First-principles data

r2SCAN+rVV10 predicts that LaOs2Ge2 (No. 139) has a density of 11.83 g/cm³, an energy above competing phases of 24 meV/atom, a cohesive energy of 6.37 eV/atom and a states at Fermi level of 0.49 per eV per atom.

r2SCAN meta-GGA predicts that magnesium indium sulfide (No. 164) has a density of 3.72 g/cm³, an energy above competing phases of 26 meV/atom and a cohesive energy of 3.64 eV/atom. Experiment gives MgIn2S4 (spinel, Fd-3m) a density of 4.132 g/cm³ (X-ray density).

r2SCAN+rVV10 predicts that TlPb2S2Cl (No. 139) has a density of 7.05 g/cm³ and a cohesive energy of 3.48 eV/atom.

optB86b-vdW gives NaSnN (P63mc) a density of 4.92 g/cm³ and an energy above competing phases of -4 meV/atom.

r2SCAN meta-GGA gives Sr2Mg2Hg (No. 139) a density of 4.47 g/cm³, an energy above competing phases of 49 meV/atom, a cohesive energy of 1.75 eV/atom and a states at Fermi level of 0.62 per eV per atom.

r2SCAN meta-GGA predicts that AlSi2P (Pmm2) has a density of 2.32 g/cm³ and a cohesive energy of 4.39 eV/atom.

r2SCAN meta-GGA predicts that AuSbTe (Pca21) has a density of 8.31 g/cm³, an energy above competing phases of 34 meV/atom and a cohesive energy of 2.85 eV/atom.

r2SCAN meta-GGA gives Sr3O2(CN2) (No. 164) a density of 4.12 g/cm³, an energy above competing phases of 26 meV/atom and a cohesive energy of 5.49 eV/atom.

r2SCAN meta-GGA gives SrScN2 (No. 166) a density of 4.59 g/cm³, an energy above competing phases of 345 meV/atom, a cohesive energy of 4.93 eV/atom and a states at Fermi level of 0.51 per eV per atom.

GGA-PBE gives PtCdIn (No. 129) a density of 10.33 g/cm³, an energy above competing phases of 28 meV/atom, a cohesive energy of 3.23 eV/atom and a states at Fermi level of 0.44 per eV per atom.

r2SCAN meta-GGA gives NaLiV2O6 (No. 15) a density of 2.84 g/cm³, an energy above competing phases of -6 meV/atom and a cohesive energy of 5.43 eV/atom.

r2SCAN meta-GGA predicts that CoNiAs2 (No. 58) (non-spin-polarized) has a density of 8.08 g/cm³, a cohesive energy of 4.01 eV/atom and a states at Fermi level of 0.679 per eV per atom.